First-principles data

r2SCAN+rVV10//rev-vdW-DF2 predicts that the sublimation 1/2 Cu2(C10H21N2)2(s) → CuC10H21N2(g) (C10H21N2 has SMILES CCC(C)N=C(C)[N-]C(C)CC) (molecular crystal, SG C2/c, 2 f.u./primitive cell, disordered structure treated as ordered) (remark: the same calculation in rev-vdW-DF2 missed its lab check on differences between like compounds; the crystal's structure is less sure, from a coarse mesh) has a static sublimation energy (no vibrations) of 312.8 kJ/mol and a sublimation enthalpy at 298 K of 307.1 kJ/mol.
hybrid DFT (HSE06) predicts that interstitial C inside the layer in free-standing monolayer 2H-WSe2 has a most stable charge with Fermi level in mid gap of 0.00 e and an only stable charge of 0.00 e.
TASK gives oxygen vacancy (V_O) in the vicinity of the Si₄O₅N₂/Si(001) interface (1.3 Å deep in the a-Si₄O₅N₂ layer measured from interface 2, bonded to 2 Si) (remark: one site in one model; shallow levels aren't counted) a stable charge across the gap of Si of 0.00 e.
r2SCAN ΔSCF on r2SCAN+rVV10 geometries gives a C atom (in C2H5; bonded to 2 H and C, and to O of the surface) of reacted GaEt3 (split into C2H5Ga (on Ir and O), C2H5 (on O) and C2H5 (on Ir)) on Ir(111), with a quarter layer of O in fcc hollows (2×2) (coverage 0.98 per nm²) (remark: its lab check passed, but had no case like this; other products may be lower) a core-level C 1s binding energy (from the Fermi level, calibrated to one measured line) of 285.37 eV.
r2SCAN+rVV10 gives the etch step *InF2 + HCl(g) → *InF2-Cl + H (on 1 O) (HCl splitting its H-Cl bond) on In₂O₃(111) (bixbyite, fluorinated, 3.4 bridging F/nm²) (1.78 nm² supercell) a length of the new In-Cl bond in the product of 2.41 Å.
DFT (PBEsol) gives interstitial O in wurtzite GaN (space group P63mc) (neutral) (remark: rough, as an atom is too loosely held to be harmonic) a stretching force constant between O and N (the nearest N) of 23.3 eV/Å², a stretching force constant between O and Ga (the nearest Ga) of 15.3 eV/Å², a stretching force constant between O and Ga (the 2nd nearest Ga) of 6.8 eV/Å² and a stretching force constant between O and N (the 2nd nearest N) of 3.9 eV/Å².
B2GP-PLYP-D3(BJ)//ωB97X-D3(BJ) predicts that Br atom loss from gaseous GeHBr₃ to form GeHBr₂ (remark: not checked against measurements) has a bond dissociation energy at 0 K of 3.28 eV.
DFT (r2SCAN) predicts that an iron-on-hafnium substitution (FeHf) in monoclinic HfO₂ (N↑ − N↓ equivalent to 5 μB at q = +1 and 4 μB at q = 0) (remark: the spin is unsure; one charge would lose its carrier to a band; such energies were too low in their lab check) has a vertical emission energy if radiative (electron capture at charge +1) of 3.69 eV.
PBEsol ΔSCF on r2SCAN+rVV10 geometries gives a Si atom (in C3H7Cl2Si; bonded to C and 2 Cl, and to O of the surface) of reacted Si(nPr)Cl3 (split into C3H7Cl2Si (on O) and Cl (on Si)) on dried a-SiO₂ with strained, exposed Si atoms and 1.4 free OH groups per nm² (adsorbate coverage of 0.69 per nm²) (remark: its lab check passed, but had no case like this; one small patch, and a learned potential made the glass; the surface is metastable, as it has a lower form; other products may be lower) a core-level Si 2p3/2 binding energy (from the vacuum level of the adsorbate-free surface, calibrated to one measured line) of 108.17 eV and a core-level Si 2p3/2 binding-energy shift (relative to the substrate's own line) of -0.40 eV.
DFT (r2SCAN) gives titanium interstitial migration in β-Si₃N₄ (path: the lowest for long-range travel along one line, charge +2) (remark: the supercell may bias an open shell's anisotropy; not checked against measurements) a lowest principal value of the saddle's elastic dipole less the ground state's orientation average (positive if it expands the crystal) of -3.7 eV, a middle principal value of the saddle's elastic dipole less the ground state's orientation average (positive if it expands the crystal) of -2.5 eV and a highest principal value of the saddle's elastic dipole less the ground state's orientation average (positive if it expands the crystal) of 6.5 eV.
harmonic transition-state theory on r2SCAN+rVV10//rev-vdW-DF2 gives NH* dissociation into H* and N* on Rh(111) with 6.0 preadsorbed NH per nm² (1.01 nm² surface supercell) (remark: the same calculation in rev-vdW-DF2 missed its lab check on clean surfaces' barriers; the layer rearranges into a higher form than its reference, and a lower one may exist; the slab's lower magnetic state isn't used) a log10 of the forward rate constant in s⁻¹ (200 °C) of 2.1, a log10 of the forward rate constant in s⁻¹ (300 °C) of 4.1, a log10 of the forward rate constant in s⁻¹ (400 °C) of 5.5 and a log10 of the backward rate constant in s⁻¹ (300 °C, per site at unit coverages) of 3.1.
ωB97M-V//r2SCAN+rVV10 predicts that the reaction Mg* + 2 F* + NH3(g) → Mg vacancy + MgF2(NH3)(g) at a top Mg atom (originally bonded to 5 F) on MgF₂ surface with (110) orientation (surface unit cell of 1.58 nm²) (remark: not checked against measurements) has an overall reaction energy per atom removed of 4.73 eV.
r2SCAN+rVV10 gives a substrate-free ultrathin film of anatase-type TiO₂ (parent space group I41/amd, (100) orientation, 8 cation layers) (εxx = εyy = +2%, clean slab) (remark: not checked against measurements) a mean bond length of O bound to 2 cations (at the surface) of 1.84 Å, a mean Bader charge of O bound to 2 cations (at the surface) of -1.03 e, a mean bond length of O bound to 3 cations (at the surface) of 2.01 Å and a mean Bader charge of O bound to 3 cations (at the surface) of -1.25 e.
rev-vdW-DF2 gives Cp adsorbed on Al-terminated Al3Ta(110) a shortest bond from adsorbate C to surface Al of 2.27 Å and a longest C-C bond length within the adsorbate of 1.44 Å.
r2SCAN+rVV10 gives non-polar orthorhombic (Pbcn) HfO2 with Al on 12.5% of the cation sites and Ta on 12.5% of the cation sites (stress-free, one quasi-random Hf24Al4Ta4O64 cell) (remark: not checked against measurements) an energy relative to the polar Pca21 phase of -11.9 meV per formula unit.
DFT (PBEsol) predicts that wurtzite GaN with 41.7% Sc on the cation sublattice ((0001)-oriented film at +1% biaxial strain, single Ga₂₈Sc₂₀N₄₈ special quasirandom structure, monodomain) (remark: not checked against measurements) has a piezoelectric constant e33 of 2.41 C/m², a piezoelectric constant e31 of -0.53 C/m², a piezoelectric constant e15 of -0.18 C/m² and a piezoelectric constant e31,f of a clamped film of -2.31 C/m².
DFT (r2SCAN) predicts that an O atom (bonded to 2 Ga and 1 Zn; 2.56 Å from the defect) at an O vacancy (charge +2; the missing O was bonded to 1 In, 1 Ga and 2 Zn; nearest metals Ga at 1.9 Å, In at 2.4 Å, Zn at 2.4 Å, Zn at 2.9 Å and Zn at 3.0 Å) in non-crystalline In–Ga–Zn oxide with [In]:[Ga]:[Zn] = 3:1:2 (remark: such values missed their lab check; a learned potential made the glass; includes a lasting rearrangement of the glass) has a quadrupole coupling C_Q of ¹⁷O of 3.27 MHz and a field-gradient asymmetry η of 0.69.
ωB97X-D3(BJ) predicts that gaseous dmp (name: 3-dimethylaminopropyl radical) has a zero-point energy of 4.448 eV.
r2SCAN-D4/SMD//B3LYP-D4 predicts that the aqueous Ge–Si oxidation reaction between H₂O₂ and the Ge(GeH₃)(SiH₃)(OH)–SiH₃ molecular cluster model of SiGe (microsolvated by 3 additional H2O, c(etchant) = 1 mol/L, oxidation in multiple steps) (remark: this method missed its lab check; no saddle was found, so a constrained structure stands in for it) has a Gibbs energy of the second transition state relative to the separated reactants (Ge-Si breaks, 25 °C) of 56.4 kJ/mol.
RPBE on r2SCAN geometries predicts that Al substituting for W in amorphous W₄N (mean across local environments, one per site) (remark: not checked against measurements; a learned potential made the glass; sites were chosen for an easy hop of the host's atom) has a binding energy to a neighbouring W vacancy (positive if they attract) of 0.19 eV, a barrier to hop into a neighbouring W vacancy of 0.36 eV and an activation energy of the vacancy hop relative to W's own (barrier difference less binding) of -0.63 eV.
rev-vdW-DF2 gives Rh self-diffusion along the coincidence interface of Rh(111) with two sheets of graphene (13:16 surface unit cell match, twist angle 13.9°, graphene strain -1.6% and -1.6%) (remark: the same calculation in r2SCAN missed its lab check; an idealized interface) an activation energy including any defect formation (along [-101]) of 1.92 eV, an activation energy including any defect formation (along [1-21]) of 1.92 eV and an activation energy in the easiest direction minus the bulk's of -1.88 eV.
r2SCAN+rVV10 gives bare TiN(100) following fluorine adsorption, 16.8 × 10¹⁴ cm⁻² F added (surface unit cell of 0.71 nm²) (remark: a rebuilt layer, which a real surface needn't reach; the slab may be too thin) a work function of 5.76 eV and a change in work function from the unmodified surface of 2.96 eV.
r2SCAN-D4/SMD//B3LYP-D4 predicts that the aqueous reaction CH3C(O)OOH + SiH(SiH3)2(OSiH3) → CH3COOH + SiH(SiH3)(OSiH3)2 (undissociated molecules at 1 mol/L in pure water, no explicit solvent) (remark: checked against only a few measurements) has a Gibbs energy of reaction at 25 °C of -509.1 kJ/mol.
r2SCAN+rVV10 predicts that the band of the symmetric Si-H stretch of SiH2 bonded to C and Si (one mode per cell) at the reacting site after the step SiH3CH3(g) → SiH2CH3* + H* (at an adatom and the nearest rest atom (bare Si and bare Si)) on clean Si(111)-2×2 with adatoms (1.5 nm² supercell) (remark: the product may have lower forms) has a mean length of the stretching bonds of 1.490 Å and a Cartesian force constant between the bond's two atoms (along the bond) of 16.0 eV/Å².
harmonic transition-state theory on rev-vdW-DF2 predicts that the CHNH* → CH* + NH* reaction on aluminum-terminated γ-TiAl(110) (remark: this method missed its lab check on barriers) has a log10 of the forward rate constant in s⁻¹ (200 °C) of 9.7, a log10 of the forward rate constant in s⁻¹ (300 °C) of 10.4, a log10 of the forward rate constant in s⁻¹ (400 °C) of 10.8 and a log10 of the backward rate constant in s⁻¹ (300 °C, per site at unit coverages) of -2.3.
DFT (r2SCAN) gives Fe dissolved in TiAl₃ (space group I4/mmm) (chemical potentials bounded by the elemental phases or spontaneous vacancy formation, competing compounds not considered) (remark: this method missed its lab check; this route is in doubt) an equilibrium activation energy of diffusion by Al vacancies, from its most stable site (Ti-rich) of 2.89 eV and an equilibrium activation energy of diffusion by Al vacancies, from its most stable site (Al-rich) of 4.80 eV.
TASK predicts that the C interstitial near the SiO₂/4H-SiC(112̄0) interface (4.7 Å deep in a-SiO₂ from interface 1, coordination 2 O + 1 Si (q = +2), 1 O + 2 Si (q = -2)) (remark: one site in one model; includes a wider rearrangement of the stack; the defect moves or rebonds away from this site; not converged with the cell's size; the same calculation in HSE06 missed its lab check) has an effective correlation energy U (charge +1) of -1.44 eV and an effective correlation energy U (charge 0) of 2.69 eV.
BEEF-vdW on rescaled rev-vdW-DF2 geometries gives the Si-terminated TaSi₂(101̄2) slab with Mg substituted at one Si site 4.2 Å below the surface (remark: the same calculation in rev-vdW-DF2 missed its lab check on pure metals) a substitution energy (Mg taken from solid Mg, Si returned to solid Si) of 1.60 eV.
LAK + Boltzmann transport with a constant mean free path gives LaIr₂As₂ (space group P4/nmm) (r2SCAN lattice parameters and atomic positions) (remark: not checked against measurements) a transverse orbital magnetoresistance Δρ/ρ (averaged over three axes, with field times mean free path at 100 T nm) of 1.6 %, a transverse orbital magnetoresistance Δρ/ρ (averaged over three axes, with field times mean free path at 1000 T nm) of 32 %, a longitudinal orbital magnetoresistance Δρ/ρ (averaged over three axes, with field times mean free path at 100 T nm) of 0.42 % and a longitudinal orbital magnetoresistance Δρ/ρ (averaged over three axes, with field times mean free path at 1000 T nm) of 9.0 %.
r2SCAN on r2SCAN+rVV10 geometries predicts that Y in place of Zr paired with a vacancy of O at the 180° domain wall on (010) in polar orthorhombic (Pca21) ZrO2 (with the tetragonal pattern reversed and the polar layers in register, which is locally Pbca, charge +1, defect at (0, 0, 0) and (0.25, -0.25, -0.25) of the non-polar parent's cell, 3-fold O site, one defect per 54 Å² of wall) (remark: not checked against measurements; the defect partly reverses its neighbours; the defect changes its form as the wall passes; a layer can be half reversed, so the wall's places are only nominal; uncorrected for its images' field, which can attract the wall) has a binding energy to the wall (positive if they attract) of -0.064 eV.
DD-PBE0 predicts that Cl on O's site in amorphous In-Ga-Zn oxide (In:Ga:Zn = 1:3:2) (at an O site originally bonded to Ga at 1.85 Å, In at 2.06 Å, In at 2.12 Å, Zn at 2.47 Å, Fermi level at the conduction band minimum, against ½Cl2 and ½O2) (remark: a learned potential made the glass; not checked against measurements; one site in one model; includes a lasting rearrangement of the glass) has a formation energy (charge -1) of 2.00 eV.
DFT (r2SCAN) gives a Ga atom (neighbours O at 1.82, 1.83 and 1.89 Å; H at 1.72 Å; nearest metal Ga at 3.03 Å; 1.72 Å from the defect) at an O vacancy holding one H (charge +1; as H on metal; the missing O was bonded to 1 Ga and 2 Zn; nearest metals Ga at 1.9 Å, Zn at 2.0 Å, Zn at 2.3 Å, In at 3.0 Å and Ga at 3.4 Å) in amorphous In-Ga-Zn oxide (In:Ga:Zn = 5:1:3) (remark: such values missed their lab check; a learned potential made the glass) a quadrupole coupling C_Q of ⁷¹Ga of 21.0 MHz and a field-gradient asymmetry η of 0.46.